Computed values

When a surface Ga atom (bonded to 3 N, and to Ru of the adsorbate; 0.3 Å above the adsorbate-free surface's top heavy atom) beside intact adsorbed RuCp2 on bare GaN(10-10) (coverage 1.01 per nm²) is calculated with r²SCAN+rVV10 (remark: partly dissociated, with a bond stretched by over 18%), the shortest Ga-N bond distance is 2.01 Å, the longest Ga–N bond is 2.02 Å and the Ga–Ru bond length to the adsorbate is 2.53 Å.